With DFT-PBEsol, we obtain for orthorhombic Cl3CoNa (#63) (-0.8% equibiaxial strain in (001)) a largest spin moment on one atom of 2.461 μB.
Calculations on orthorhombic Hf2O6Ti (#71) (at p = 8 GPa) with mBJ yield a calculated band gap of 3.08 eV.
With PET-OMAD-S (machine-learned potential), we obtain for orthorhombic Mo2Si6W (#21) (-4.5% [010] uniaxial strain, lateral dimensions fixed) an energy relative to the unstrained cell of 37.77 meV/atom and a uniaxial stress, positive in tension of -22.13 GPa.
Calculations on Ge5SnN8 (R-3m) with SevenNet-l3i5+D3(BJ) (machine-learned potential) yield a volume of 10.7 Å³ per atom.